Calculated properties

- Sr₂Sb₂O₇ (space group Imma, #74): r2SCAN meta-GGA splitting of the top two valence bands 0.11 eV
- Sr₂Mg₃Zn₄Al (space group P4̄m2, #115): r2SCAN meta-GGA interband ε_2 at 3 eV 9.2, interband ε_2 at 5 eV 2.9
- BaHgS₂ (space group Pmc2₁, #26): r2SCAN+rVV10 Pugh ratio (K/G) 2.17, longitudinal wave speed c_L 3.38 km s⁻¹, S-wave velocity V_S 1.80 km s⁻¹, average elastic wave velocity v_m 2.02 km s⁻¹, Debye temp. 198 K, minimum lattice thermal conductivity κ_min 0.42 W/mK
- C₁₈H₁₈Cl₂N₂O₂ (space group P1̄, #2): r2SCAN+rVV10 calculated min. direct gap 3.08 eV
- Pd₃SbO₈ (space group R3̄m, #166): r2SCAN meta-GGA interband ε_2 at 3 eV 7.8, interband ε_2 at 5 eV 6.2
- CePdAl (space group P6̄2m, #189): r2SCAN meta-GGA interband ε_2 at 3 eV 11, interband ε_2 at 5 eV 9.4
- Nb₂Ni₂Sn (space group Cmmm, #65): r2SCAN meta-GGA DOS(E_F) (with SOC) 0.59 per eV per atom
- V₄Re (space group R3̄m, #166): r2SCAN meta-GGA interband ε_2 at 3 eV 23, interband ε_2 at 5 eV 13